First-principles data

Q: What does r2SCAN, harmonic give for AuCdTb₁₁Ge₈Si₃O₄₂ (C2/m)?
A: The root-mean-square displacement of Ge along one axis at 298 K by r2SCAN is 0.052 Å.

Task: estimate the r2SCAN, harmonic result for Sc3Ru3GeSi2 (P-62m) (element: Ge).
Answer: root-mean-square displacement of Ge along one axis at 298 K by r2SCAN 0.065 Å